r²SCAN+rVV10 gives cubic SZn a lattice thermal conductivity in its best direction at 300 K by the Boltzmann equation in r2SCAN of 38.61 W/(m K).
r2SCAN predicts that GeMnRh [Ima2] has a width of the hyperbolic range of photon energy of 0.00 eV, a chroma C* of 5, a lightness L* of 75, a redness a* of 4, a yellowness b* of -3 and a least plasma energy over polarisations of 2.11 eV.
r²SCAN+rVV10 gives Hg3In2Se6 [R3] a density of 6.83 g/cm³, an energy above competing phases of 22 meV/atom and a cohesive energy of 2.59 eV/atom.
Boltzmann equation in r²SCAN, with Cu's mass set to 27 gives Cu2AlBS4 [I-4] (temperature: 300, mass of: Cu, mass: 27.0) a mean lattice thermal conductivity at 300 K by the Boltzmann equation in r2SCAN, with one element's mass changed of 10.43 W/(m K), a lattice thermal conductivity in its best direction at 300 K by the Boltzmann equation in r2SCAN, with one element's mass changed of 11.40 W/(m K), a lattice thermal conductivity in its worst direction at 300 K by the Boltzmann equation in r2SCAN, with one element's mass changed of 9.95 W/(m K), a ratio of the best direction's lattice thermal conductivity to the worst's at 300 K by the Boltzmann equation in r2SCAN, with one element's mass changed of 1.15, a mean lattice thermal conductivity with one isotope of each element at 300 K by the Boltzmann equation in r2SCAN, with one element's mass changed of 10.50 W/(m K) and a mean width of the phonons, as a share of their frequency, at 300 K by the Boltzmann equation in r2SCAN, with one element's mass changed of 1.89 %.
r²SCAN+U+rVV10 gives SnTe5 [P2/m] a calculated band gap of 0.00 eV.
r2SCAN gives CrN2Zn [Pna21] a largest atomic moment of 1.70 μB, a magnetisation of 0.52 T, a size of the spin polarisation at Fermi level of 100 % and a lead of parallel spins over the best other order of 52 meV per magnetic atom.
r²SCAN+DMFT at 600 K gives YCu3Cr4O12 [Im-3] (double counting: following, kelvin: 600) a magnetic ions' share of the states at the poorer edge of the gap by DMFT, taken as 0 if there is no gap or a wide band sets it of 0.00 %.
r²SCAN+rVV10 gives the Ge2InLiO6 pyroxene (210) surface an ionization potential of 7.64 eV.
self-consistent phonons (a learned potential corrected by r²SCAN, on DFT's structure as the potential relaxed it when warm) gives Ni3Sn-type AlLa3 (temperature: 300) a lowest static frequency in the superlattice at 300 K by SCPH in a potential corrected to r2SCAN of 27 cm⁻¹, a static frequency of the softest mode that doubles the cell at 300 K by SCPH in a potential corrected to r2SCAN of 35 cm⁻¹, a static frequency of the lowest optical mode at Γ at 300 K by SCPH in a potential corrected to r2SCAN of 30 cm⁻¹, an anharmonicity σ, with zero-point motion, at 300 K by SCPH in a potential corrected to r2SCAN of 0.25, a volume at 300 K by SCPH in a potential corrected to r2SCAN of 31.39 Å³ per atom and a vibrational free energy at 300 K by SCPH in a potential corrected to r2SCAN of -66.4 meV per atom.
optB86b-vdW predicts that Ge2Se3 [P-31m] has a net moment of 0.00 μB per atom.
r2SCAN predicts that Ca5Ge3 [I4/mcm] (wavelength: 225, thickness: 10) has a reflectance at 225 nm of 39 %, a plasmonic quality −ε1/ε2 at 225 nm of 0.33, a lightness L* of 76, a redness a* of -8, a yellowness b* of -3 and a chroma C* of 9.
AMSET without the carriers' screening of phonons (r²SCAN's bands fitted to HSE06's, with spin-orbit coupling) gives Ga2GeNa2S6 [Fdd2] a share of polar phonons in the pure crystal's scattering of holes at 600 K of 88 %, a ratio of the best axis's peak power factor with holes at 600 K by AMSET to the worst axis's at that doping of 2.5, a peak power factor with holes at 600 K by AMSET along the best axis of 1.2 μW/(cm K²), a conductivity with 10¹⁹ holes per cm³ at 600 K by AMSET of 1 S/cm and a mobility with 10¹⁹ holes per cm³ at 600 K by AMSET of 1 cm²/(V s).